First-principles data

| formula | system | theory | remark | energy change on ligand uptake [eV] |
|---|---|---|---|---|
| fluorinated α-Al₂O₃(0001), θ(F) = 10.2 nm⁻² | reaction AlI* + F* + SiI4(g) → AlI2* + SiFI3(g) at a top Al atom (originally bonded to 3 F and 3 O), reconstructed surface, 1.37 nm² cell | HSE06-D3(BJ)//r²SCAN+rVV10 | not checked against measurements; a state may be metastable; the surface has many rebuilt forms, and lower ones may exist | -0.03 |
| FeF3(01-12) at its fivefold site | reaction Fe(acac)* + F* + Hacac(g) → Fe(acac)2* + HF(g) at a top Fe atom (originally bonded to 5 F), 1.33 nm² cell | r²SCAN+rVV10 | not checked against measurements; a state may be metastable; crowded by its periodic images | 0.31 |